First-principles data

## Hg5SeTe4 in No. 8
MACE-MPA-0 (machine-learned potential) results
formation energy from the elements: -0.19 eV per atom

## TiHfC in No. 160
DFT-LDA results
remark: doubtful: it includes the strain energy of another functional's geometry
formation energy from the elements: -0.72 eV per atom

## Ta3Hf2C5 in No. 71
r²SCAN results
formation energy from the elements: -0.93 eV per atom

## Al2Zn2MgSi3N8 in No. 6
PBE+D3 results
remark: doubtful: it includes the strain energy of another functional's geometry
formation energy from the elements: -0.95 eV per atom

## Sn3SiGe3C in No. 160
PET-OMat-S (machine-learned potential) results
formation energy from the elements: 0.33 eV per atom

## ScYN2 in No. 12
PET-MAD-S 1.6 (machine-learned potential) results
formation energy from the elements: -2.05 eV per atom

## Zn5S4Se in Cm
PET-OMAD-S (machine-learned potential) results
formation energy from the elements: -0.79 eV per atom

## ReMoS3Se in No. 31, two-dimensional crystal, 1-layer slab
DFT-LDA results
remark: doubtful: it includes the strain energy of another functional's geometry
formation energy from the elements: -0.65 eV per atom